First-principles data

Q: What does r2SCAN+rVV10 with HSE06 band edges give for Pbcn FeAl3Si2(001) on I4/mmm Ba2SnO4(001) (remark: this method failed a lab check: a barrier's change between two metals on one substrate)?
A: The φBn is 0.163 eV and the φBp is 4.26 eV.

Q: What does r2SCAN give for Ruddlesden-Popper Ba2SnO4 (No. 139)?
A: The enthalpy of formation is -2.6 eV per atom.